Calculated properties

C<sub>30</sub>H<sub>32</sub>N<sub>2</sub>O<sub>2</sub> in P-1, triclinic, at 1 GPa
functional: r2SCAN+D3(BJ)
theoretical band-gap energy: 0.78 eV

AlAgGeS<sub>4</sub> in I-4, tetragonal, +2% uniaxial strain along [001], other dimensions held
functional: r2SCAN
theoretical band-gap energy: 2.57 eV

NiRe<sub>5</sub> in P4/mmm, tetragonal
functional: TM
DOS within ~0.2 eV of E<sub>F</sub>: 1.008 states/eV per atom

Ni<sub>5</sub>PtFeMn in Amm2, orthorhombic
functional: r2SCAN+rVV10
atomic volume: 11.6 A^3/atom

CoO in P6<sub>3</sub>mc, hexagonal
functional: HSE06
remark: not the ground state
max. atomic spin moment m<sub>s</sub>: 2.606 Bohr magnetons
experiment: CoO (NaCl type, Fm-3m): ordered moment = 3.8 μB (for Co, extrapolated to 0 K)

In<sub>2</sub>CoNi<sub>2</sub>Pd in Cmmm, orthorhombic, on the lattice of PdNi2AgIn2
functional: vdW-DF-C09
DOS within ~0.2 eV of E<sub>F</sub>: 1.248 states/eV per atom
spin polarization ratio near the Fermi energy: -64.11 %
max. atomic spin moment m<sub>s</sub>: 2.089 Bohr magnetons

CrMn<sub>2</sub>GeS<sub>6</sub> in R3, rhombohedral, +4.5% uniaxial strain along [0001], other dimensions held
functional: PBEsol
average distance from each atom to its closest neighbor: 2.308 Å
minimum first-shell coordination distance d<sub>min</sub> of Ge: 2.437 Å
maximum distance from Ge to its first-shell neighbors: 2.507 Å

Pt<sub>3</sub>Pd<sub>9</sub>Hf<sub>2</sub>Sc<sub>2</sub> in C2/m, monoclinic
functional: r2SCAN
DOS within ~0.4 eV of E<sub>F</sub>: 0.463 states/eV per atom
energy per atom referenced to the I4/mmm atomic arrangement: 0.232 meV per atom

MoNb<sub>3</sub>N<sub>4</sub> in P-6m2, hexagonal
functional: rev-vdW-DF2
DOS within ~0.2 eV of E<sub>F</sub>: 0.283 states/eV per atom

AuRhSe2 in P63/mmc
functional: LAK
atomic volume: 23.3 A^3/atom

Bi<sub>2</sub>Ba<sub>6</sub>K<sub>3</sub>SbO<sub>3</sub> in C2/m, monoclinic
functional: LDA
remark: doubtful: it includes the strain energy of another functional's geometry
enthalpy of formation: -1.76 eV atom⁻¹

C<sub>5</sub>H<sub>9</sub>NO<sub>3</sub>S in P1, triclinic, at 3 GPa
functional: r2SCAN+D3(BJ)
theoretical minimum direct energy gap: 4.505 eV

AlTi<sub>5</sub> in Cmmm, orthorhombic, -1.6% biaxial strain in the (001) plane
functional: PBEsol
atomic volume: 16.1 A^3/atom

Al<sub>8</sub>Pt<sub>2</sub>Rh<sub>3</sub>Ir<sub>3</sub> in Fmm2, orthorhombic, Fmm2 order with 43% unlike pairs
functional: r2SCAN+SOC
remark: doubtful: it includes the strain energy of another functional's geometry
E<sub>rel</sub> (reference: Fmm2 ordering, 57% unlike pairs): -2.245 meV per atom

MnCdO<sub>3</sub> in I4/mcm, tetragonal
functional: TPSS
remark: not the ground state; doubtful: it includes the strain energy of another functional's geometry
enthalpy of formation: -1.40 eV atom⁻¹

PtMnYP<sub>2</sub> in I-4m2, tetragonal
functional: MACE-MPA-0 (machine-learned potential)
remark: without LO-TO splitting
maximum zone-center phonon frequency (no LO-TO splitting): 295 1/cm